compound	symmetry	system	method	atomic volume [Å3/atom]
CrFeAs2	P-3m1, No. 164	+1.5% biaxial strain in the (0001) plane	DFT-PBE	15.3
K2AgAsI6	Fm-3m	at 2 GPa	WC	35.8